Simulation summary

CaMgZn₂Al₂ [P3̄m1, #164] was studied in HSE06, where its density of states within about 0.4 eV of the Fermi energy equals 0.320 states/eV per atom. Substitutional arsenic on the aluminum site (As_Al) in Cu2Sb-type MnAlGe [P4/nmm, #129] (1 in 8) was studied in LDA, where its density of states within about 0.4 eV of the Fermi energy equals 0.737 states/eV per atom, its spin polarization near the Fermi level equals -33.04 %, its net spin magnetisation per cell equals 14.13 μB and its maximum local spin moment equals 1.814 μB. Substitutional rhenium on the niobium site (Re_Nb) in A15 Nb₃Ge (1 in 24) was studied in HISS (remark: doubtful: the cells may differ in a second way, such as a distortion that only some of them made, so their differences needn't come from the stated change), where its density of states within about 0.4 eV of the Fermi energy equals 0.684 states/eV per atom. A neutral carbon vacancy (V_C) (site 4 of 4) in Ge₇SiC₄ [P3m1, #156] (36-atom cell) was studied in BEEF-vdW, where its density of states within about 0.4 eV of the Fermi energy equals 0.218 states/eV per atom. MgLa₂Ni₄Sb₃ [P4̄m2, #115] was studied in PBEsol, where its density of states within about 0.4 eV of the Fermi energy equals 0.577 states/eV per atom. Within r²SCAN+SOC, MgZn3La4Sn4 [C2/m] is found to have a density of states within about 0.4 eV of the Fermi energy of 0.481 states/eV per atom and an enthalpy of mixing ΔH_mix from the I4/mmm end members MgLaSn and ZnLaSn of 3.431 meV/atom. Within HSE06, arsenic at a substitutional site (As_W) (14-fold site) in A15 W (1 in 32) is found to have a density of states within about 0.4 eV of the Fermi energy of 0.331 states/eV per atom. Within vdW-DF-cx, substitutional bismuth on the palladium site (Bi_Pd) (4-fold site) in Co₃Pd₂CuSe₈ [R3m, #160] (1 in 4) is found to have a density of states within about 0.4 eV of the Fermi energy of 0.560 states/eV per atom. ZrIrAs [P31m, #157] was studied in HSE06, where its density of states within about 0.4 eV of the Fermi energy equals 0.437 states/eV per atom. Within mBEEF, substitutional rhodium on the silicon site (Rh_Si) in α-FeSi₂ (1 in 16) is found to have a density of states within about 0.4 eV of the Fermi energy of 0.290 states/eV per atom. Ti₃HfCN₃ [Amm2, #38] was studied in r2SCAN, where its density of states within about 0.4 eV of the Fermi energy equals 0.352 states/eV per atom. Within r²SCAN+SOC, Au substituting for Zn in MgHfZn2 [Fm-3m] (1 in 16) is found to have a density of states within about 0.4 eV of the Fermi energy of 0.299 states/eV per atom. Within r2SCAN, substitutional strontium on the barium site (Sr_Ba) in Ba₂Mg₁₇ [R3̄m, #166] (1 in 4) is found to have a density of states within about 0.4 eV of the Fermi energy of 0.484 states/eV per atom. Within PBEsol, FeCo₃Pt₄Ni₆ [Pm, #6] is found to have a density of states within about 0.4 eV of the Fermi energy of 1.236 states/eV per atom, a spin polarization near the Fermi level of -61.56 %, a maximum local spin moment of 2.841 μB and an enthalpy of mixing ΔH_mix from the R3̄m end members Co₂Pt₂Ni₃ and Fe₂Pt₂Ni₃ of -4.741 meV/atom. Within vdW-DF3-opt1, Al substituting for Sn (site 4 of 6) in Sn2GeSi [Pm] (1 in 12) is found to have a density of states within about 0.4 eV of the Fermi energy of 0.149 states/eV per atom. AgInSbS₄ [Imma, #74] was studied in r²SCAN+D3(BJ), where its density of states within about 0.4 eV of the Fermi energy equals 0.301 states/eV per atom.